DFT results

r²SCAN gives Mn9Rh9C2 (manganese rhodium carbide) (P42/m, No. 84) a volume of 13 Å3/atom.